Compound  Symmetry  Functional  Result
FeGeO4H  Pmn2_1  r2SCAN+U  mean atomic volume 8.8 A^3/atom
V2SI2  Fddd  r2SCAN  crystal density 4.76 g/cm3; decomposition energy (negative if stable) 321 meV atom⁻¹; cohesive energy of the solid 3.69 eV/atom